Task: estimate the PBEsol result for orthorhombic HfZr$_{2}$N$_{3}$ (hafnium zirconium nitride) [Cmcm].
Answer: enthalpy of formation -1.97 eV atom⁻¹

Q: What does PBEsol give for tetragonal Sr$_{2}$TiSnO$_{6}$ (strontium titanium tin oxide) [P4/mmm] (remark: without LO-TO splitting)?
A: The highest optical phonon frequency at Γ is 796 cm-1.

Task: estimate the revTPSS result for trigonal AsGa$_{6}$N$_{3}$P$_{2}$ [P3m1] (biaxial ε$_{∥}$ = +2.4%, (0001) plane).
Answer: density of states within about 0.4 eV of the Fermi energy 0.065 states/eV per atom

Q: What does r²SCAN give for trigonal TaNbN$_{2}$ (tantalum niobium nitride) [P3m1]?
A: The enthalpy of formation is -0.94 eV atom⁻¹.